{"formula": "MnAu₂", "sg": "I4/mmm", "case": "(001) biaxial strain, ε∥ = +3%, ε⊥ = 0", "xc": "AM05", "density of states within about 0.2 eV of the Fermi level [states/eV per atom]": 0.354, "mean Fermi velocity [10⁵ m/s]": 7.512, "spin polarisation near the Fermi level [%]": -9.84, "largest spin moment on one atom [μB]": 3.840, "energy relative to the unstrained cell [meV/atom]": 24.29, "mean in-plane stress, positive in tension [GPa]": 7.687, "measured": "unstrained MnAu2 (CaC2 type, I4/mmm): ordered moment = 3 μB (for Mn)"}